Calculated properties

r2SCAN+rVV10 predicts that CeNpBr<sub>6</sub> [C2/m] has a net magnetic moment μ of 0.00 μB/atom.
r2SCAN+U predicts that Mg<sub>2</sub>Mn<sub>3</sub>O<sub>8</sub> [P6<sub>3</sub>mc] has a net magnetic moment μ of 0.69 μB/atom.
r2SCAN+rVV10 predicts that K<sub>2</sub>FeVS<sub>4</sub> [Fddd] has a net magnetic moment μ of 0.00 μB/atom.
r2SCAN meta-GGA gives La<sub>12</sub>Co<sub>5</sub>Al [C2/m] a net magnetic moment μ of 0.00 μB/atom.
r2SCAN+rVV10 predicts that C<sub>16</sub>H<sub>24</sub>Cu<sub>3</sub>N<sub>2</sub>O<sub>22</sub> [P-1] has a net magnetic moment μ of 0.01 μB/atom.
r2SCAN meta-GGA gives Cs<sub>3</sub>Ag<sub>2</sub>HP<sub>4</sub>O<sub>14</sub> [P-1] a net magnetic moment μ of 0.00 μB/atom.
r2SCAN meta-GGA gives ScNiIrSi<sub>2</sub> [I-4m2] a net magnetic moment μ of 0.00 μB/atom.
r2SCAN meta-GGA predicts that UMg$_2$Na$_3$S$_6$ [C2/m, #12] has a net magnetic moment μ of 0.00 μB/atom.
r2SCAN+rVV10 gives NbW<sub>2</sub>Se<sub>2</sub>S<sub>4</sub> [R3m] a net magnetic moment μ of 0.00 μB/atom.
r2SCAN meta-GGA predicts that Am [P6<sub>3</sub>/mmc] has a net magnetic moment μ of 0.00 μB/atom.
r2SCAN+U gives Mg<sub>5</sub>VO<sub>6</sub> [C2/m] a net magnetic moment μ of 0.00 μB/atom.
r2SCAN+U predicts that CeMoF<sub>6</sub> [P312] has a net magnetic moment μ of 0.50 μB/atom.